Simulation summary

Compound, Space group, Case, Theory, Remark, Result
c-In2O3, -, "Cd_In center, In site surrounded by 6 O atoms averaging 2.19 Å away, m_tot(q = 0) = 1 μB, m_tot(q = -1) = 0 μB", r2SCAN, "from an extrapolated curve; such barriers missed their lab check, and real ones can be far lower", "nonradiative electron capture barrier in the Marcus approximation, charge state 0 before capture 0.20 eV"
monoclinic HfO2, -, "Nb_Hf-Si_Hf associate, net spin moment: 0 μB for charge +1, 1 μB for charge 0", r2SCAN, "such barriers missed their lab check, and real ones can be far lower", "nonradiative electron capture barrier in the Marcus approximation, charge state +1 before capture 0.04 eV"
CuAu-I ordered InGaAs2, -, "Cr_Ga center, net spin moment: 3 μB for charge 0, 4 μB for charge -1", r2SCAN, "one charge would lose its carrier to a band; such barriers missed their lab check, and real ones can be far lower", "nonradiative electron capture barrier in the Marcus approximation, charge state 0 before capture 0.18 eV; activation barrier for capture of a hole at charge -1, Marcus model 0.23 eV"
diamond-cubic Ge, Fd-3m, "P on Ge's site next to a vacancy of Ge, net spin 1 μB at charge 0 and 0 μB at charge -1", HSE06, "the spin is unsure; other motions may carry the capture; depends on the cell's size; such barriers missed their lab check, and real ones can be far lower", "nonradiative electron capture barrier in the Marcus approximation, charge state 0 before capture 0.57 eV"
zincblende SiGe, -, "Cu_Si center, chemically ordered alloy, total spin moment of 1 μ_B in the 0 charge state and 0 μ_B in the -1 charge state", r2SCAN, "the spin is unsure; other motions may carry the capture; the carrier changes its orbital on the way; such barriers missed their lab check, and real ones can be far lower", "nonradiative electron capture barrier in the Marcus approximation, charge state 0 before capture 1.90 eV"
alpha-GaN, -, "Be_Ga-V_Ga associate, net spin moment: 2 μB for charge 0, 3 μB for charge -1", DD-r2SCAN, "the same atoms are lower as another defect; may be a broken-symmetry spin state; the spin is unsure; the carrier's state changes on the way, so the curve is extrapolated; the carrier changes its orbital on the way; such barriers missed their lab check, and real ones can be far lower", "nonradiative electron capture barrier in the Marcus approximation, charge state 0 before capture 1.42 eV"
InGaZnO4, "P2/m, #10", "Ga_Zn-V_In associate, cations ordered, In site, first shell of 6 O with mean distance 2.19 Å, m_tot = 1 μB at q = +1 and 2 μB at q = 0, metastable (not lowest-energy) state at q = +1", HSE06, "may be a broken-symmetry spin state; one charge is never the lowest (negative U); the same atoms are lower as another defect; the carrier changes its orbital on the way; from an extrapolated curve; such barriers missed their lab check, and real ones can be far lower", "activation barrier for capture of a hole at charge 0, Marcus model 0.09 eV"
periclase (MgO), -, "Pt_Mg center, net spin moment: 2 μB for charge 0, 1 μB for charge -1", DD-r2SCAN, "such barriers missed their lab check, and real ones can be far lower", "nonradiative electron capture barrier in the Marcus approximation, charge state 0 before capture 0.16 eV"
A-La2O3, -, "C_O center, net spin moment: 1 μB for charge +5, 0 μB for charge +4, metastable defect configuration for charge +4", r2SCAN, "one charge is never the lowest (negative U); an unsure charge correction; the host also self-traps holes; such barriers missed their lab check, and real ones can be far lower", "activation barrier for capture of a hole at charge +4, Marcus model 0.02 eV"
cubic Y2O3, "Ia-3, #206", "Cu_Y center, Y site surrounded by 6 O atoms averaging 2.28 Å away, m_tot(q = 0) = 2 μB, m_tot(q = -1) = 1 μB, q = 0 not in its ground-state configuration", HSE06, "the carrier changes its orbital on the way; the host also self-traps holes; such barriers missed their lab check, and real ones can be far lower", "activation barrier for capture of a hole at charge -1, Marcus model 0.00 eV"
anatase TiO2, I41/amd, "Sc on Ti's site, net spin 1 μB at charge 0 and 0 μB at charge -1", r2SCAN, "the same atoms are lower as another defect; from an extrapolated curve; such barriers missed their lab check, and real ones can be far lower", "nonradiative electron capture barrier in the Marcus approximation, charge state 0 before capture 0.59 eV"
alpha-quartz SiO2, "P3221, #154", "V_O-V_O associate, net spin moment: 0 μB for charge +2, 1 μB for charge +1", HSE06, "one charge is never the lowest (negative U); an unsure charge correction; other motions may carry the capture; the carrier changes its orbital on the way; such barriers missed their lab check, and real ones can be far lower", "nonradiative electron capture barrier in the Marcus approximation, charge state +2 before capture 0.92 eV"